First-principles data

Task: estimate the PBEsol on r²SCAN+rVV10 geometries result for a free-standing (011) slab of polar orthorhombic (Pca21) Hf0.5Zr0.5O2 with 8 cation layers (polar axis c, Hf and Zr in alternate planes, at +3% biaxial strain, bare, faces named by its polarization as cut) (remark: not checked against measurements).
Answer: relative energy of the identically strained bulk counterpart (unstrained monoclinic P21/c bulk taken as zero) 122.3 meV per cation

Task: estimate the PBEsol on r²SCAN+rVV10 geometries result for a substrate-free HfO2 film 5 cation layers thick, cut parallel to the (101) plane of the tetragonal P42/nmc crystal (indexing cell 3.6 × 3.6 × 5.2 Å, biaxial strain: +3%, adsorbates: none, symmetry: constrained) (remark: not checked against measurements).
Answer: relative energy of the identically strained bulk counterpart (unstrained monoclinic P21/c bulk taken as zero) 173.2 meV per cation

Q: What does HSE06 on r²SCAN+rVV10 geometries give for a free-standing (001) slab of polar orthorhombic (Pca21) ZrO2 with 6 cation layers (polarization axis c, +3% applied biaxial strain, adsorbate-free, faces identified by their as-cleaved polarity) (remark: not checked against measurements)?
A: The relative energy of the identically strained bulk counterpart (unstrained monoclinic P21/c bulk taken as zero) is 143.4 meV per cation.